First-principles data

Formula	Symmetry	Functional	Result
Bi4GeTe7	P-3m1	vdW-DF-cx	magnetization M 0.00 μB per atom
KZnP3O9	R3, no. 146	r²SCAN	density 2.64 g/cm³; cohesive energy 4.93 eV per atom